DFT results

crystal, case, theory, remark, "ICOHP prior to modification, averaged over the intact Ir–Ir back bonds of a lifted surface Ir that ends up bound to 4 added S [eV]", mean ICOHP of unbroken backbonds to Ir after surface modification (lifted surface Ir bound to 4 of the added S atoms) [eV]
"S-covered Ir(100) at a coverage of 13.6 S atoms/nm², starting from the clean surface", 1.18 nm² supercell, r2SCAN+rVV10, "a rebuilt layer, which a real surface needn't reach; from a provisional projection", -1.69, -1.03